1. Hg4S2SeTe (Cm), (010) surface, 4.3 Å film: DFT (LDA) electron affinity 3.84 eV